Computed values

ordered SnCd₁.₅Hg₁.₅SeTe₃ (P1) was studied in HSE06, where its density equals 6.548 g/cm³, its mean distance to the nearest neighbour equals 2.764 Å, its lattice constant a equals 8.865 Å, its lattice constant b equals 8.899 Å, its lattice constant c equals 9.093 Å and its mean distance from the Sn site to its 4 nearest neighbours equals 3.102 Å. Within PET-OMat-S (machine-learned potential), AuGaS2 (P42/m) is found to have an elastic constant C44 of 3.62 GPa, a Poisson's ratio (Hill average) of 0.230, a longitudinal speed of sound in a polycrystal of 1.781 km/s, a transverse speed of sound in a polycrystal of 1.055 km/s and an elastic Debye temperature of 109.3 K.